DFT results

Pt2MoCrTi4 [P4/mmm] / r2SCAN (remark: doubtful: the cells may be in different spin or electronic states, so their differences needn't come from the stated change) / formation enthalpy: -0.58 eV per atom
CuW5 [P4/mmm] / BEEF-vdW / formation enthalpy: 0.22 eV per atom
BaCu2As2 [P4/nmm] / PET-OMat-S (machine-learned potential) / formation enthalpy: -0.50 eV per atom
Bi2NiV6 [P-62m] / r2SCAN / formation enthalpy: 0.25 eV per atom
PtCuSc3 [P2/m] / PET-OMat-S (machine-learned potential) / formation enthalpy: -0.58 eV per atom
TiMoCo3Ga3 [P-4m2] / TM (remark: doubtful: it includes the strain energy of another functional's geometry) / formation enthalpy: -0.24 eV per atom
Al2GaBP4 [Imm2] / N12 (remark: doubtful: it includes the strain energy of another functional's geometry) / formation enthalpy: 0.04 eV per atom
Sr2CuO2ClBr [I4mm] / AM05 / formation enthalpy: -2.14 eV per atom
NiCo5Cr2 [I4/mmm] / PET-OMat-S (machine-learned potential) / formation enthalpy: 0.04 eV per atom
VTiMnTe4 [Cm] / N12 (remark: not the ground state; doubtful: it includes the strain energy of another functional's geometry) / formation enthalpy: -0.38 eV per atom
CsSnI2Br perovskite [P4/mmm] / r2SCAN / formation enthalpy: -1.28 eV per atom
CrIn [Fd-3m] / PBEsol / formation enthalpy: 0.51 eV per atom
BiLa2Te [Cmme] / HSE06 / formation enthalpy: -1.59 eV per atom
ReTa2Te3S3 [Cm] / PET-MAD-S 1.6 (machine-learned potential) (remark: doubtful: it includes the strain energy of another functional's geometry) / formation enthalpy: -0.61 eV per atom
In3Co3Ni2 [P-62m] / PET-OMat-S (machine-learned potential) / formation enthalpy: 0.17 eV per atom
Ba2LaAcO4Cl2 [Amm2] / MACE-MPA-0 (machine-learned potential) / formation enthalpy: -3.05 eV per atom